Simulation summary

reaction Al(N(CH3)2)3* → Al(N(CH3)2)2* + N(CH3)2* on Al/Sc-terminated Al3Sc(111) precovered with 2.0 Me-amd per nm², 2.03 nm² cell, Me-amd: N,N'-dimethylacetamidinate / RPBE//rev-vdW-DF2 (remark: the reactant is unbound in this method, so this means little) / intrinsic activation energy of the surface step, from the adsorbed reactant: 0.77 eV
GaMe3 adsorbed on amorphous Ta2O5 with 4.7 OH per nm², molecular adsorption, coverage 0.79 nm⁻² / RPBE-D3//r2SCAN+rVV10 (remark: not checked against measurements; one small patch, and a learned potential made the glass; the surface is metastable, as it has a lower form) / binding energy to the surface (negative if bound): -1.05 eV
reaction Al(dmap)* → Al* + dmap* on Al/Cu-terminated η2-CuAl(001) (axes b < c < a), dmap: 1-dimethylamino-2-propoxide / r2SCAN+rVV10//rev-vdW-DF2 (remark: this method puts whole depositions too far uphill) / reaction energy at infinite separation of the adsorbed species: 0.56 eV
hydroxylated bixbyite Y2O3(111), with 3.1 bridging OH per nm², etch step *Y + *OH + HF(g) + HF(g) → *Y-F + HF(g) + H2O(g) (HF turning OH into H2O, with a second HF as the proton's relay), 1.94 nm² cell / rev-vdW-DF2//r2SCAN+rVV10 (remark: not checked against measurements) / ΔE (separated reactants → separated products): -0.61 eV
zincblende Ge0.5Si0.5, chromium interstitial, 300 K, relaxation time approx., ordered approximant, 1e20 defects/cc, each with charge +1 and 5 unpaired e⁻, excl. free-carrier scattering / PBEsol (partly with r2SCAN force constants) + T-matrix and Boltzmann transport (remark: the same calculation in r2SCAN missed its lab check on dopants that give free carriers; leaves out scattering by the defect's spin or reorientation; the real, disordered material conducts heat much less well) / cut-off frequency below which phonon modes account for 50% of the lattice heat conduction: 1.4 THz / MFP at the 50% point of the phonon thermal conductivity accumulation function: 800 nm
low-density amorphous InGaZnO4 (5.53 g/cm³), O atom (bonded to 1 In and 2 Ga; 3.85 Å from the defect) at two interstitial H from a split H2 (charge 0; as one H on metal and a hydroxyl; the metals nearest to either H are Zn at 1.7 Å, Zn at 1.7 Å, Zn at 2.3 Å, Ga at 2.4 Å and Ga at 2.6 Å) / LAK on r2SCAN geometries (remark: such values missed their lab check; a learned potential made the glass) / ¹⁷O quadrupole coupling constant (C_Q): 5.77 MHz
AlN, hafnium substitutional on aluminum complexed with a magnesium substitutional on aluminum, charge -1, spin 1/2, about Cs symmetry, nucleus: Hf with 5 N at 2.04 to 2.92 Å, part of the defect and with the most spin / PBEsol on HSE06 geometries / spin-up minus spin-down electron count in the atom's Voronoi cell: 0.256 electrons
Co diffusion along the [1-100] symmetric tilt boundary with a (11-24) boundary plane in hcp Ru / r2SCAN (remark: this method missed its lab check) / substitutional cobalt energy relative to the most stable cobalt state there: 0.00 eV / energy of the Co_Ru–V_Ru pair relative to the most stable Co state there: 1.41 eV / energy difference between the Co interstitial or interstitialcy and the most stable state of Co there: 0.30 eV
single Sn adatom on a free monolayer of MoS2, with one top S in 16 missing, no reaction with the surface / HSE06+D3(BJ)//r2SCAN+rVV10 (remark: the same calculation in r2SCAN+rVV10 missed its lab check) / energy released on adsorbing a free atom from vacuum (positive if exothermic): 3.99 eV
an intermediate of the gas-phase ligand exchange ScCp3 + AlCl3 → ScCp2Cl + AlCpCl2, singlet, with both the old and the new bonds / PBE0-D3(BJ)//ωB97X-D3(BJ) (remark: not checked against measurements) / H_rel (298 K, separated reactants as zero): -161.5 kJ/mol
amorphous indium-zinc oxide (2:1 In:Zn), O atom (bonded to 2 In and 2 Zn; 3.78 Å from the defect) at an O vacancy (charge +2; the missing O was bonded to 2 In and 1 Zn; nearest metals In at 2.4 Å, Zn at 2.6 Å, In at 2.8 Å, In at 3.0 Å and In at 3.1 Å) / LAK on r2SCAN geometries (remark: such values missed their lab check; a learned potential made the glass) / ¹⁷O quadrupole coupling constant (C_Q): 2.07 MHz
*CH3NCH2 → *CH3NCH + *H over Pt(111) / r2SCAN+rVV10//rev-vdW-DF2 (remark: not checked against measurements) / reaction energy at infinite separation of the adsorbed species: -0.33 eV
CuCl(110), reaction Cu(NMe3)2* + Cl* → Cu vacancy + CuCl(NMe3)2(g) at a top Cu atom (originally bonded to 3 Cl), 1.60 nm² cell / r2SCAN+rVV10 (remark: not checked against measurements; the whole slab distorted, so it may not be the real surface) / energy required for desorption of the etch product: 2.21 eV
AlF3/α-AlF3(01-12) with one AlF3 unit added, ligand transfer F* + Ga(NMe2)3 → NMe2* + GaF(NMe2)2, which hands NMe2 to the added Al atom (originally bonded to 5 F), lateral cell area of 1.92 nm² / HSE06-D3(BJ)//r2SCAN+rVV10 (remark: not checked against measurements) / reactant adsorption energy before reaction (negative means binding): -2.11 eV / energy of the adsorbed product state with respect to the separated reactants: -2.14 eV / E_rxn for the most stable form of the surface found, isolated reactants to isolated products: -0.37 eV
gaseous ZnH(NEt2), name: (diethylamido)hydridozinc / G0W0@ωB97X-D3(BJ)//ωB97X-D3(BJ) (remark: not checked against measurements) / vertical ionization energy from occupied level 2 (counted from the HOMO, degenerate levels as one): 10.7 eV / vertical ionization energy from occupied level 3 (counted from the HOMO, degenerate levels as one): 11.9 eV / vertical ionization energy from occupied level 4 (counted from the HOMO, degenerate levels as one): 12.1 eV / vertical ionization energy from occupied level 5 (counted from the HOMO, degenerate levels as one): 12.3 eV / vertical ionization energy from occupied level 6 (counted from the HOMO, degenerate levels as one): 13.2 eV / vertical ionization energy from occupied level 7 (counted from the HOMO, degenerate levels as one): 13.8 eV
cuprite (Cu2O), nickel hopping between interstitial positions, path: the lowest for long-range travel, charge +1 / r2SCAN (remark: a rival form or path lies close; the supercell may bias an open shell's anisotropy; a doubtful electronic state; not checked against measurements) / rate of change of the diffusion barrier with equibiaxial tensile strain in the (001) plane, lowest value over orientations: -12 meV/% / highest slope of migration energy vs. tensile biaxial strain in the (001) plane among hop orientations: 25 meV/% / smallest signed change in migration barrier per unit tensile strain over all orientations, uniaxial stress along [110]: -26 meV/% / (∂Em/∂ε)_max over orientations, uniaxial stress along [110], tension positive: 21 meV/%
4H-SiC in P63mc, vanadium (V, which isn't a vacancy) on Si's site next to interstitial C, 4H polytype, charge +1, spin 1, on the quasi-cubic site of Si, about C3v symmetry, nucleus: Si with 4 C at 1.86 to 1.92 Å, 3.93 Å from the atom with the most spin, mean of 3 alike / PBEsol on HSE06 geometries (remark: the ground state is unsure) / spin-up minus spin-down electron count in the atom's Voronoi cell: 0.025 electrons
cubic CoSi2 in Fm-3m, #225, cadmium diffusion by exchange with a vacancy, substituting for Si, as a complex with a vacant Si site / r2SCAN (remark: a structure wasn't relaxed in its final electronic state) / cadmium Bader net charge in the minimum-energy state: 0.36 e / Cd magnetic moment in the lowest-energy configuration: 0 μB / ΔV_rel (ground state): -1.7 Å³ / nearest cadmium-cobalt separation in the lowest-energy state: 2.51 Å / nearest cadmium-silicon separation in the lowest-energy state: 2.70 Å
the reaction CH2NH* → CH2* + NH* on Al-terminated NiAl(100) / harmonic transition-state theory on optB88-vdW//rev-vdW-DF2 (remark: the same calculation in rev-vdW-DF2 missed its lab check on barriers) / log10(k1/s⁻¹), forward step, T = 200 °C: 0.5 / log10(k1/s⁻¹), forward step, T = 300 °C: 2.9 / log10(k1/s⁻¹), forward step, T = 400 °C: 4.6 / log10 of the reverse rate constant in s⁻¹ at 300 °C, per site at unit coverages: -3.0 / log10 of the reactive sticking coefficient at 300 °C: 0.0
interstitial H in amorphous In-Ga-Zn oxide (In:Ga:Zn = 4:1:1), 174-atom sample no. 3 / DD-PBE0 + transition-state theory with r2SCAN prefactors (remark: a learned potential made the glass; the activation energy is too high, to judge by measurements) / log10(D [cm²/s]) (q = +1, T = 100 °C): -17.5 / log10(D [cm²/s]) (q = +1, T = 200 °C): -14.4 / log10(D [cm²/s]) (q = +1, T = 300 °C): -12.3 / log10(D [cm²/s]) (q = +1, T = 400 °C): -10.7
the reactant complex of the gas-phase ligand exchange Ta(CH3)3Cl2 + Ga(CH3)3 → Ta(CH3)4Cl + Ga(CH3)2Cl, singlet / ωB97X-D3(BJ) / scissile Ta–Cl bond distance: 2.58 Å / tantalum-chlorine bond order from Mayer analysis for the bond that the reaction breaks: 0.61 / scissile Ga–C bond distance: 2.02 Å / gallium-carbon bond order from Mayer analysis for the bond that the reaction breaks: 0.81 / d(Ta–C) for the bond formed by the reaction: 2.74 Å / tantalum-carbon bond order from Mayer analysis for the bond that the reaction forms: 0.29
ordered Hf0.5Zr0.5O2 in Pc, #7, iron substitutional on hafnium, M_tot = 5 μ_B at q = +1, M_tot = 6 μ_B at q = 0 / DD-r2SCAN (remark: the same atoms are lower as another defect; the spin is unsure; the host also self-traps holes; such barriers missed their lab check, and real ones can be far lower) / height of the crossing point above the initial-state minimum in the configuration coordinate diagram, hole capture at q = 0: 0.00 eV / Marcus barrier for valence-band hole capture by the 0 charge state: 0.01 eV
Si2H6 adsorbed on Mo(321) already carrying 6.3 I adatoms per square nanometre, simulation cell of 1.11 nm² in the surface plane / rev-vdW-DF2 (remark: this method missed its lab check on clean surfaces; the layer rearranges into a higher form than its reference, and a lower one may exist; an adsorbate has partly split; an adsorbed state may be short-lived; it may split as it lands) / ΔE_ads (negative for stable adsorption): -1.66 eV / change in adsorbate binding energy from the clean surface (positive = weakened, negative = strengthened): 1.09 eV
cubic Al2Au in Fm-3m, #225, sodium diffusion by exchange with a vacancy, substituting for Al, as a complex with a vacant Al site / optB86b-vdW on r2SCAN geometries (remark: not checked against measurements) / solute–vacancy binding energy (positive = attractive): 0.24 eV